Compound & Space group & System & Functional & Remark & Result \\
\hline
N dangling bond backed by two Si in which S replaces the N, close to the interface of Si3N4 and the polar faces of GaN & - & 2.7 Å into amorphous Si3N4 from interface 1 (Ga face, (0001), of GaN) & HSE06 & one site in one model; a metastable level; the glass itself may hold the carrier; this method missed its lab check & (+1/0) charge transition level above the VBM of GaN 0.66 eV \\
zincite (zinc(II) oxide) & - & vacancy–Ga complex (V_Zn–Ga_Zn), total spin moment of 2 μB in the +1 charge state and 1 μB in the 0 charge state & HISS & this method missed its lab check & (+/0) CTL above the VBM 0.97 eV; (+/0) CTL below the CBM 2.49 eV \\
substrate-free Hf0.5Zr0.5O2 film 6 cation layers thick, cut parallel to the (001) plane of the antipolar Pbca crystal & - & indexed on a 10.0 × 5.2 × 5.1 Å cell, Hf and Zr in alternate planes, bare, doped with 1 La for Hf and 1 interstitial H per 53 Å² cell, dopants in the outermost cation layer & r²SCAN+rVV10 & this method missed its lab check; includes a lasting rearrangement of the host; includes a rearrangement of a face with the dopants in the middle & ΔE_seg referenced to the film's central layers (negative if exothermic) -2.919 eV per La \\
second transition state in the aqueous cleavage of the Si-N bond of Si(OH)3-NHSi(OH)3 (a cluster model of silicon nitride) by F⁻ with NH4⁺ & - & 3 further explicit waters, etchant at 1 mol/L, its parts already together, associative path; at this point: H transfer & B3LYP-D4/C-PCM & - & interatomic distance r(Si-N) for the bond to the departing group 1.890 angstrom; imaginary-mode frequency νi (magnitude) 1110 1/cm \\
self-trapped holes (a peroxide at charge +2) in amorphous InGaZnO4 (cooled at 270 K/ps) & - & on atoms within a few Å of an O site at the valence band maximum (originally O–Zn 1.94 Å, O–Zn 1.99 Å, O–Zn 2.00 Å, O–In 2.22 Å), in the n-type limit (EF = CBM), versus the perfect film & HSE06 (relaxed in HSE06) & a learned potential made the glass; not checked against measurements, and a related check on crystals missed; one site in one model; includes a lasting rearrangement of the glass & E_f (q = +1) 1.59 eV \\
gas-phase reaction Nb(CH3O)Cl4 + CH3OH → Nb(CH3O)2Cl3 + HCl & - & - & CCSD(T)//ωB97X-D3(BJ) & the same calculation in ωB97M-V missed its lab check on activation energies; its basis overbinds saddles with such heavy atoms, so the barrier is probably too low & enthalpy of activation at 298 K (singlet pathway, from separated reactants) -11.2 kJ/mol \\
amorphous Ga-Zn oxide (Ga:Zn = 1:2) & - & Zn atom (bonded to 4 O; 3.52 Å from the defect) at interstitial H (charge +1; as a hydroxyl; nearest metals Ga at 2.5 Å, Zn at 2.5 Å, Zn at 2.8 Å, Ga at 3.0 Å and Zn at 3.3 Å) & HSE06 on r²SCAN geometries & such values missed their lab check; a learned potential made the glass; includes a lasting rearrangement of the glass & ⁶⁷Zn NMR quadrupolar coupling parameter C_Q 33.8 MHz \\
Gd- and F-doped o-HfO2 (Pca2₁), Gd on 12.5% of cation sites and F on 6.25% of anion sites & - & fully relaxed (zero stress), one Hf28Gd4O60F4 SQS realization, single ferroelectric domain, Voigt axes 1 ∥ long lattice vector and 3 ∥ P counted from fluorite & r²SCAN+rVV10 & not checked against measurements & piezoelectric coefficient e33 -1.24 C/m2; piezoelectric coefficient e31 -1.10 C/m2; piezoelectric coefficient e32 -1.16 C/m2; piezoelectric coefficient e15 -0.14 C/m2; piezoelectric coefficient e24 0.65 C/m2 \\
gas-phase ligand exchange between SnCl2 and SiF4 to form SnClF and SiClF3 & - & - & PW6B95-D3(BJ)//ωB97X-D3(BJ) & not checked against measurements & ΔHTS (298 K, singlet, step 2 of 2, vs. separated reactants) 60.8 kJ/mol \\
2H-MoS2 & P63/mmc & Se on S's site next to interstitial H, 2H polytype, at the measured lattice, charge +1, atom: Mo with 5 S at 2.37 to 2.40 Å and 1 Se at 2.53 Å, 2.5 Å from the defect & r2SCAN & - & net Bader charge on Mo in the ground state 1.19 e; defect-induced change in the Bader charge on molybdenum -0.05 e \\
rutile TiO2 & P42/mnm & Mn on Ti's site, charge 0, spin 3/2, about D2h symmetry, nucleus: O with 1 Mn at 1.93 Å and 2 Ti at 1.94 to 1.99 Å, 1.93 Å from the atom with the most spin, mean of 2 alike & HSE06 & - & p contribution to the site's PAW-sphere spin magnetisation -0.018 electrons \\
hafnium dioxide & Pca2_1 & Zr–Y complex (Zr_Hf–Y_Hf), charge +1, spin 1, about C1 symmetry, nucleus: Zr with 7 O at 2.03 to 2.26 Å, part of the defect, 4.37 Å from the atom with the most spin & HSE06 & the isotropic part is numerically unsure by about 3 MHz; the electron may be partly the host's own; the isotropic part lacks core polarization & smallest-magnitude principal value of the ⁹¹Zr hyperfine tensor 0.08 MHz; ⁹¹Zr hyperfine interaction tensor eigenvalue of second-largest magnitude -0.12 MHz; largest-magnitude principal value of the ⁹¹Zr hyperfine tensor -0.14 MHz \\